r²SCAN run on CaAu5 in F-43m, (100) surface, ending in Au over 2 Au finished: work function Φ = 4.8 eV
r2SCAN with HSE06 band edges run on BaZn₃V₂O₁₀H₂ in No. 166, aluminum at the zinc position (Al_Zn) (remark: further charges may be stable; By its imaginary polar vibration the perfect crystal would distort at 0 K, and these numbers are for the undistorted form) finished: number of unpaired electrons (q = +1) = 0.00, number of unpaired electrons (q = 0) = 1
r2SCAN with HSE06 band edges run on rutile tin dioxide in No. 136, interstitial titanium atom (Tiᵢ) (remark: further charges may be stable) finished: number of unpaired electrons (q = +4) = 0.00, number of unpaired electrons (q = +3) = 1
r2SCAN with HSE06 band edges run on scandium indium sulfide Sc₃InS₆ in No. 146, scandium interstitial (Scᵢ) (remark: further charges may be stable) finished: E(3+/2+) - E_VBM = 1.57 eV, E_CBM - E(3+/2+) = 0.83 eV, E(2+/+) - E_VBM = 1.69 eV, E_CBM - E(2+/+) = 0.71 eV